DFT results

transition-state theory on r2SCAN-D4//PBE0-D3(BJ) predicts that the gas-phase reaction HfCl3(NEt2) → HfHCl3 + EtN=CHMe (remark: not checked against measurements; the saddle lies below the separated products) has a log10 of the first-order rate coefficient at the high-pressure limit, in s⁻¹, at 200 °C of -5.6, a log10 of the first-order rate coefficient at the high-pressure limit, in s⁻¹, at 300 °C of -2.3 and a log10 of the first-order rate coefficient at the high-pressure limit, in s⁻¹, at 400 °C of 0.1.
transition-state theory on ωB97M(2)//PBE0-D3(BJ) predicts that the gas-phase reaction Sc(OMe)3 → ScH(OMe)2 + HCHO (remark: not checked against measurements; the saddle lies below the separated products) has a log10 of the first-order rate coefficient at the high-pressure limit, in s⁻¹, at 200 °C of -11.6, a log10 of the first-order rate coefficient at the high-pressure limit, in s⁻¹, at 300 °C of -6.4 and a log10 of the first-order rate coefficient at the high-pressure limit, in s⁻¹, at 400 °C of -2.8.
transition-state theory on r2SCAN-D4//PBE0-D3(BJ) gives the gas-phase reaction Sb(NEtMe)3 → Sb(NHMe)(NEtMe)2 + C2H4 (remark: not checked against measurements) a log10 of the first-order rate coefficient at the high-pressure limit, in s⁻¹, at 200 °C of -13.9, a log10 of the first-order rate coefficient at the high-pressure limit, in s⁻¹, at 300 °C of -9.2 and a log10 of the first-order rate coefficient at the high-pressure limit, in s⁻¹, at 400 °C of -5.8.
transition-state theory on CCSD(T)//PBE0-D3(BJ) gives the gas-phase reaction SnMe(NMe2)3 → SnHMe(NMe2)2 + MeN=CH2 (remark: not checked against measurements) a log10 of the first-order rate coefficient at the high-pressure limit, in s⁻¹, at 200 °C of -13.6, a log10 of the first-order rate coefficient at the high-pressure limit, in s⁻¹, at 300 °C of -8.9 and a log10 of the first-order rate coefficient at the high-pressure limit, in s⁻¹, at 400 °C of -5.6.
transition-state theory on r2SCAN-D4//PBE0-D3(BJ) gives the gas-phase reaction ZnH(NEt2) → ZnH2 + EtN=CHMe (remark: not checked against measurements) a log10 of the first-order rate coefficient at the high-pressure limit, in s⁻¹, at 200 °C of -3.5, a log10 of the first-order rate coefficient at the high-pressure limit, in s⁻¹, at 300 °C of -0.4 and a log10 of the first-order rate coefficient at the high-pressure limit, in s⁻¹, at 400 °C of 1.7.
transition-state theory on CCSD(T)//PBE0-D3(BJ) gives the gas-phase reaction SiH2(NMe2)2 → SiH(NMe2) + HNMe2 (remark: not checked against measurements) a log10 of the first-order rate coefficient at the high-pressure limit, in s⁻¹, at 200 °C of -18.0, a log10 of the first-order rate coefficient at the high-pressure limit, in s⁻¹, at 300 °C of -12.5 and a log10 of the first-order rate coefficient at the high-pressure limit, in s⁻¹, at 400 °C of -8.6.
transition-state theory on PBE0-D3(BJ) gives the gas-phase reaction In(OtBu) → In(OH) + Me2C=CH2 (remark: not checked against measurements) a log10 of the first-order rate coefficient at the high-pressure limit, in s⁻¹, at 200 °C of -14.1, a log10 of the first-order rate coefficient at the high-pressure limit, in s⁻¹, at 300 °C of -9.2 and a log10 of the first-order rate coefficient at the high-pressure limit, in s⁻¹, at 400 °C of -5.7.
transition-state theory on PBE0-D3(BJ) predicts that the gas-phase reaction Hf(tBu)Cl3 → HfHCl3 + Me2C=CH2 (remark: not checked against measurements) has a log10 of the first-order rate coefficient at the high-pressure limit, in s⁻¹, at 200 °C of -1.1, a log10 of the first-order rate coefficient at the high-pressure limit, in s⁻¹, at 300 °C of 1.4 and a log10 of the first-order rate coefficient at the high-pressure limit, in s⁻¹, at 400 °C of 3.3.
transition-state theory on ωB97M-V//PBE0-D3(BJ) gives the gas-phase reaction BiH2(NHMe) → BiH + MeNH2 (remark: not checked against measurements; the products need a change of spin) a log10 of the first-order rate coefficient at the high-pressure limit, in s⁻¹, at 200 °C of -3.7, a log10 of the first-order rate coefficient at the high-pressure limit, in s⁻¹, at 300 °C of -0.7 and a log10 of the first-order rate coefficient at the high-pressure limit, in s⁻¹, at 400 °C of 1.4.
transition-state theory on PBE0-D3(BJ) predicts that the gas-phase reaction PH2(iBu) → PH + isobutane (remark: not checked against measurements; the products need a change of spin) has a log10 of the first-order rate coefficient at the high-pressure limit, in s⁻¹, at 200 °C of -15.0, a log10 of the first-order rate coefficient at the high-pressure limit, in s⁻¹, at 300 °C of -10.0 and a log10 of the first-order rate coefficient at the high-pressure limit, in s⁻¹, at 400 °C of -6.5.
transition-state theory on r2SCAN-D4//PBE0-D3(BJ) gives the gas-phase reaction GeCl3(NMe2) → GeHCl3 + MeN=CH2 (remark: not checked against measurements) a log10 of the first-order rate coefficient at the high-pressure limit, in s⁻¹, at 200 °C of -18.6, a log10 of the first-order rate coefficient at the high-pressure limit, in s⁻¹, at 300 °C of -13.0 and a log10 of the first-order rate coefficient at the high-pressure limit, in s⁻¹, at 400 °C of -9.1.
transition-state theory on ωB97M(2)//PBE0-D3(BJ) predicts that the gas-phase reaction Hf(nPr)(NMe2)3 → HfH(NMe2)3 + propene (remark: not checked against measurements) has a log10 of the first-order rate coefficient at the high-pressure limit, in s⁻¹, at 200 °C of -2.5, a log10 of the first-order rate coefficient at the high-pressure limit, in s⁻¹, at 300 °C of 0.2 and a log10 of the first-order rate coefficient at the high-pressure limit, in s⁻¹, at 400 °C of 2.2.
transition-state theory on ωB97M(2)//PBE0-D3(BJ) gives the gas-phase reaction Si(iBu)Cl3 → SiHCl3 + Me2C=CH2 (remark: not checked against measurements) a log10 of the first-order rate coefficient at the high-pressure limit, in s⁻¹, at 200 °C of -19.9, a log10 of the first-order rate coefficient at the high-pressure limit, in s⁻¹, at 300 °C of -14.2 and a log10 of the first-order rate coefficient at the high-pressure limit, in s⁻¹, at 400 °C of -10.1.
transition-state theory on r2SCAN-D4//PBE0-D3(BJ) gives the gas-phase reaction ZnMe(iBu) → ZnHMe + Me2C=CH2 (remark: not checked against measurements) a log10 of the first-order rate coefficient at the high-pressure limit, in s⁻¹, at 200 °C of -4.9, a log10 of the first-order rate coefficient at the high-pressure limit, in s⁻¹, at 300 °C of -1.8 and a log10 of the first-order rate coefficient at the high-pressure limit, in s⁻¹, at 400 °C of 0.5.
transition-state theory on PBE0-D3(BJ) predicts that the gas-phase reaction V(OiPr)4 → V(OH)(OiPr)3 + propene (remark: not checked against measurements) has a log10 of the first-order rate coefficient at the high-pressure limit, in s⁻¹, at 200 °C of -13.3, a log10 of the first-order rate coefficient at the high-pressure limit, in s⁻¹, at 300 °C of -8.5 and a log10 of the first-order rate coefficient at the high-pressure limit, in s⁻¹, at 400 °C of -5.1.
transition-state theory on ωB97M-V//PBE0-D3(BJ) gives the gas-phase reaction GeH3(NMe2) → GeH2 + HNMe2 (remark: not checked against measurements) a log10 of the first-order rate coefficient at the high-pressure limit, in s⁻¹, at 200 °C of -11.0, a log10 of the first-order rate coefficient at the high-pressure limit, in s⁻¹, at 300 °C of -6.7 and a log10 of the first-order rate coefficient at the high-pressure limit, in s⁻¹, at 400 °C of -3.8.
transition-state theory on CCSD(T)//PBE0-D3(BJ) gives the gas-phase reaction BMe2(NHMe) → BHMe2 + HN=CH2 (remark: not checked against measurements) a log10 of the first-order rate coefficient at the high-pressure limit, in s⁻¹, at 200 °C of -15.6, a log10 of the first-order rate coefficient at the high-pressure limit, in s⁻¹, at 300 °C of -10.6 and a log10 of the first-order rate coefficient at the high-pressure limit, in s⁻¹, at 400 °C of -7.0.
transition-state theory on CCSD(T)//PBE0-D3(BJ) predicts that the gas-phase reaction AsH2(tBu) → AsH + isobutane (remark: not checked against measurements; the products need a change of spin) has a log10 of the first-order rate coefficient at the high-pressure limit, in s⁻¹, at 200 °C of -9.1, a log10 of the first-order rate coefficient at the high-pressure limit, in s⁻¹, at 300 °C of -5.1 and a log10 of the first-order rate coefficient at the high-pressure limit, in s⁻¹, at 400 °C of -2.3.
transition-state theory on CCSD(T)//PBE0-D3(BJ) gives the gas-phase reaction Ta(tBu)F4 → TaHF4 + Me2C=CH2 (remark: not checked against measurements) a log10 of the first-order rate coefficient at the high-pressure limit, in s⁻¹, at 200 °C of -2.9, a log10 of the first-order rate coefficient at the high-pressure limit, in s⁻¹, at 300 °C of -0.2 and a log10 of the first-order rate coefficient at the high-pressure limit, in s⁻¹, at 400 °C of 1.7.
transition-state theory on CCSD(T)//PBE0-D3(BJ) gives the gas-phase reaction ZnH(OiPr) → ZnH(OH) + propene (remark: not checked against measurements) a log10 of the first-order rate coefficient at the high-pressure limit, in s⁻¹, at 200 °C of -14.9, a log10 of the first-order rate coefficient at the high-pressure limit, in s⁻¹, at 300 °C of -9.8 and a log10 of the first-order rate coefficient at the high-pressure limit, in s⁻¹, at 400 °C of -6.2.
transition-state theory on PBE0-D3(BJ) gives the gas-phase reaction Be(NMe2)2 → BeH(NMe2) + MeN=CH2 (remark: not checked against measurements; the saddle lies below the separated products) a log10 of the first-order rate coefficient at the high-pressure limit, in s⁻¹, at 200 °C of -5.0, a log10 of the first-order rate coefficient at the high-pressure limit, in s⁻¹, at 300 °C of -1.7 and a log10 of the first-order rate coefficient at the high-pressure limit, in s⁻¹, at 400 °C of 0.6.
transition-state theory on PBE0-D3(BJ) predicts that the gas-phase reaction TiH(OtBu)3 → Ti(OtBu)2 + tBuOH (remark: not checked against measurements; the saddle lies below the separated products; the products need a change of spin) has a log10 of the first-order rate coefficient at the high-pressure limit, in s⁻¹, at 200 °C of -12.2, a log10 of the first-order rate coefficient at the high-pressure limit, in s⁻¹, at 300 °C of -7.5 and a log10 of the first-order rate coefficient at the high-pressure limit, in s⁻¹, at 400 °C of -4.2.
transition-state theory on CCSD(T)//PBE0-D3(BJ) predicts that the gas-phase reaction SbH2(NMe2) → SbH3 + MeN=CH2 (remark: not checked against measurements) has a log10 of the first-order rate coefficient at the high-pressure limit, in s⁻¹, at 200 °C of -18.8, a log10 of the first-order rate coefficient at the high-pressure limit, in s⁻¹, at 300 °C of -13.2 and a log10 of the first-order rate coefficient at the high-pressure limit, in s⁻¹, at 400 °C of -9.3.
transition-state theory on PBE0-D3(BJ) gives the gas-phase reaction SiH3(OH) → SiH2 + H2O (remark: not checked against measurements) a log10 of the first-order rate coefficient at the high-pressure limit, in s⁻¹, at 200 °C of -21.6, a log10 of the first-order rate coefficient at the high-pressure limit, in s⁻¹, at 300 °C of -15.5 and a log10 of the first-order rate coefficient at the high-pressure limit, in s⁻¹, at 400 °C of -11.1.